Computed values

Compound & Case & Method & Remark & Result \\
\hline
sinoite (disilicon dinitride oxide) & Al substituting for Si neighboring Al substituting for Si, charge -1, spin 1/2, about C1 symmetry, nucleus: O with 2 Si at 1.62 to 1.63 Å, 2.71 Å from the atom with the most spin & DFT-HSE06 & - & principal component of A(¹⁷O) with the smallest absolute value 0.32 MHz; ¹⁷O principal hyperfine coupling constant (middle by magnitude) 0.42 MHz; largest-magnitude principal value of the ¹⁷O hyperfine tensor -13.6 MHz; A_iso^core(¹⁷O) 3.59 MHz \\
alpha-alumina & C substituting for O neighboring Y substituting for Al, charge +3, spin 1/2, about C1 symmetry, nucleus: O with 3 Al at 1.81 to 1.92 Å and 1 Y at 2.48 Å, 2.6 Å from the atom with the most spin & r2SCAN on HSE06 geometries & - & quadrupolar coupling constant χ of oxygen-17 2.48 MHz; spin-up minus spin-down electron count in the atom's Voronoi cell 0.024 electrons \\
interstitial-type O defect in an electrode/dielectric/electrode stack of TiN(001) and amorphous Al2O3 with 5.2 more O per square nanometre & 3.6 Å from the electrode's outer plane at interface 1, in the amorphous Al2O3, 8.6×10¹³ per cm² & DFT-HSE06 & one site in one model; includes another atom's leaving its site; includes a wider rearrangement of the stack; only one void was searched; not checked against measurements & defect formation energy at the electrode Fermi level, referenced to O2 molecules -1.70 eV \\
Hf(NMe2)4 adsorbed on fluorinated anatase TiO2(001), with 4.7 terminal F per nm² & undissociated, 0.78 molecules/nm² & r2SCAN+rVV10 & the real surface's reconstruction is left out; at best metastable, as a reacted form is lower in r2SCAN+rVV10 & shortest Hf(adsorbate)-O(surface) bond length 2.13 Å; shortest N(adsorbate)-Ti(surface) bond length 2.10 Å; largest adsorption-induced change in Hf-N bond length 0.220 Å; largest adsorption-induced change in C-N bond length 0.033 Å; largest adsorption-induced change in C-H bond length -0.012 Å \\
a single Mo adatom at a B step (with a triangular microfacet) of Mg(0001) & - & transition-state theory on RPBE with r2SCAN+rVV10's prefactor & the same calculation in r2SCAN+rVV10 missed its lab check on barriers; the adatom is metastable, as it's lower once it enters or rearranges the surface; functionals disagree on its spin; only a scale, as the barrier is under 3 kT & adatom jump rate per path on the terrace at 25 °C 3.1e+11 s⁻¹; adatom jump rate per path on the terrace at 100 °C 3.9e+11 s⁻¹; adatom jump rate per path on the terrace at 250 °C 5.1e+11 s⁻¹; adatom jump rate per path on the terrace at 400 °C 5.9e+11 s⁻¹ \\
MgF2(110) & ligand transfer F* + In(CH3)3 → CH3* + InF(CH3)2, which hands CH3 to a top Mg atom (originally bonded to 5 F), 1.58 nm^2 surface supercell & rev-vdW-DF2//r2SCAN+rVV10 & r2SCAN+rVV10 missed its lab check on barriers; a higher saddle may lie on the way; no saddle was found; the ligand ends on another atom & overall activation energy with desorption included, taken as the largest climb from any state to a later one 2.49 eV \\
superlattice of alternating (111) layers of perovskite SrZrO3 and BaZrO3 & 1 and 1 cation planes in turn, stress-free, space group Pmn21 & r2SCAN+rVV10 & not checked against measurements & effective coordination number of Ba 10.7; maximum atomic displacement of Ba relative to its ideal position 0.03 Å; mean Zr–X distance (X = bonded atom) 2.099 Å; shortest nearest-neighbour bond length at Zr sites 2.091 Å; effective coordination number of Zr 6; maximum atomic displacement of Zr relative to its ideal position 0.02 Å \\
adsorbed Cl atom on the Al-terminated Al3Ta(110) surface precovered with 9.3 C atoms/nm² & cell cross-section 1.4 nm^2 & optB88-vdW//rev-vdW-DF2 & the same calculation in rev-vdW-DF2 missed its lab check on clean surfaces; the surface itself rearranges; the layer rearranges into a lower form than its reference; the layer has a lower arrangement that the search missed; the search may have missed a lower arrangement of the layer; may include a further rebuilding of the surface & energy of adsorption (negative = exothermic) -4.65 eV \\